Crystal & Symmetry & Case & Theory & Remark & Net spin moment of the cell [μB] & Largest spin moment on one atom [μB] \\
\hline
In₅GaP₅Sb & Pmm2, No. 25 & neutral V_P defect (site 4 of 5), 24-atom host supercell & r2SCAN+D3(BJ)-ATM & doubtful & 0.481 & 0.052 \\